First-principles data

YPd2Mg3 [P6/mmm] | MACE-MPA-0 (machine-learned potential) | lowest Γ-point phonon frequency excluding acoustic modes (imaginary reported as negative) 57.53 cm-1